Computed values

According to PBEsol, monoclinic CaMgAuAl (C2/m) has an atomic volume of 21.6 Å^3/atom.
According to PBEsol, orthorhombic TiP4 (Cmmm) has an atomic volume of 15.7 Å^3/atom.